PBEsol on r2SCAN+rVV10 geometries predicts that a free-standing (001)-cut slab of Pbca TiO₂ (brookite) containing 6 layers of metal atoms (indexed on a 9.2 × 5.4 × 5.1 Å cell, with 1 H2O taken up on each face per 50 Å² cell) (remark: not checked against measurements; these methods wrongly put other TiO2 phases below rutile) has an energy relative to the bulk rutile (P42/mnm) phase and free H2O at 0 K of 125.7 meV per cation and an energy of the crystal that it was cut from relative to the bulk rutile (P42/mnm) phase of -41.9 meV per cation.